Simulation summary

Q: What does DFT (r2SCAN) give for AlCr5Se8 in F-43m?
A: The net moment is 1.21 μB/atom.

Task: estimate the DFT (r2SCAN) result for Ag₅MgSbO₆ in P3̄1c (T = 300 K).
Answer: lattice thermal conductivity 2.3 W/(m K), isotopically pure lattice thermal conductivity 2.3 W/(m K), lattice thermal conductivity in 100 nm grains 2.0 W/(m K), lattice thermal diffusivity 0.89 mm²/s, isochoric heat capacity 2.58 MJ/(m³ K) and heat capacity weighted anharmonic linewidth percent of frequency 3.1

Q: What does HSE06 + spin-orbit coupling give for n-type conduction in YBi(AsO₄)₂ in I4̄m2?
A: The Seebeck coefficient at 600 K (doping 1e+18 per cm³) is -621 μV/K, the Seebeck coefficient at 600 K (doping 1e+19 per cm³) is -423 μV/K, the Seebeck coefficient at 600 K (doping 1e+20 per cm³) is -231 μV/K and the Seebeck coefficient at 600 K (doping 1e+21 per cm³) is -78 μV/K.

Task: estimate the r²SCAN + spin-orbit coupling result for electrons in GaH2(BH4) in C2/c.
Answer: Seebeck coefficient at 900 K (doping 1e+18 per cm³) -697 μV/K, Seebeck coefficient at 900 K (doping 1e+19 per cm³) -499 μV/K, Seebeck coefficient at 900 K (doping 1e+20 per cm³) -305 μV/K and Seebeck coefficient at 900 K (doping 1e+21 per cm³) -126 μV/K

Q: What does r²SCAN + spin-orbit coupling give for n-type conduction in BaLaAgTe₂S in Cmcm?
A: The Seebeck coefficient at 300 K (doping 1e+18 per cm³) is -425 μV/K, the Seebeck coefficient at 300 K (doping 1e+19 per cm³) is -233 μV/K, the Seebeck coefficient at 300 K (doping 1e+20 per cm³) is -81 μV/K and the Seebeck coefficient at 300 K (doping 1e+21 per cm³) is -22 μV/K.

Task: estimate the DFT (r2SCAN) result for TiGe₂O₆ in C2/c.
Answer: mean phonon frequency (Ti) 332 cm-1, mean phonon frequency (Ge) 298 cm-1 and mean phonon frequency (O) 478 cm-1

Q: What does r²SCAN + spin-orbit coupling give for Ba₂AgBi in Fm3̄m (remark: The undoped crystal's own electrons and holes change the coefficient by 10 μV/K or more up to 10¹⁸ per cm³ at 300 K, up to 10¹⁹ at 600 K and up to 10²⁰ at 900 K, and the second set's often at heavier doping and lower temperature too. Those values, of which some even have their sign reversed, hang on the gap, and on giving electrons and holes the same relaxation time. r2SCAN usually makes a gap too narrow. HSE06 gives these bands a gap of 0.23 eV)?
A: The undoped Seebeck coefficient (300 K) is -47 μV/K, the undoped Seebeck coefficient (600 K) is -33 μV/K and the undoped Seebeck coefficient (900 K) is -13 μV/K.

Task: estimate the hybrid DFT (HSE06) result for TlDyTe₂ in R3̄m.
Answer: undoped Seebeck coefficient (a, 600 K) 14 μV/K, undoped Seebeck coefficient (a, 900 K) -29 μV/K, undoped Seebeck coefficient (c, 600 K) 779 μV/K and undoped Seebeck coefficient (c, 900 K) 546 μV/K

Q: What does HSE06 + spin-orbit coupling give for electrons in ZrSnO4 in Cmmm?
A: The Seebeck coefficient at 300 K (doping 1e+18 per cm³) is -374 μV/K, the Seebeck coefficient at 300 K (doping 1e+19 per cm³) is -187 μV/K and the Seebeck coefficient at 300 K (doping 1e+20 per cm³) is -56 μV/K.

Q: What does HSE06 + spin-orbit coupling give for n-type conduction in BaCuScTe₃ in Cmcm?
A: The Seebeck coefficient at 300 K (doping 1e+18 per cm³) is -420 μV/K, the Seebeck coefficient at 300 K (doping 1e+19 per cm³) is -228 μV/K, the Seebeck coefficient at 300 K (doping 1e+20 per cm³) is -78 μV/K and the Seebeck coefficient at 300 K (doping 1e+21 per cm³) is -22 μV/K.

Task: estimate the r²SCAN + spin-orbit coupling result for n-type conduction in LuTe₃ in Cmcm (remark: The undoped crystal's own electrons and holes change the coefficient by 10 μV/K or more up to 10²¹ per cm³ at 300 K, up to 10²¹ at 600 K and up to 10²¹ at 900 K, and the second set's often at heavier doping and lower temperature too. Those values hang on the overlap, and on giving electrons and holes the same relaxation time. r2SCAN can close a real gap).
Answer: Seebeck coefficient at 900 K (doping 1e+18 per cm³) -10 μV/K, Seebeck coefficient at 900 K (doping 1e+19 per cm³) -10 μV/K, Seebeck coefficient at 900 K (doping 1e+20 per cm³) -10 μV/K and Seebeck coefficient at 900 K (doping 1e+21 per cm³) -7 μV/K

Task: estimate the DFT (r2SCAN) result for RbDy(SO4)2 in Pnna.
Answer: rms displacement along one axis at 298 K (Rb) 0.134 Å, rms displacement along one axis at 298 K (Dy) 0.086 Å, rms displacement along one axis at 298 K (S) 0.084 Å and rms displacement along one axis at 298 K (O) 0.105 Å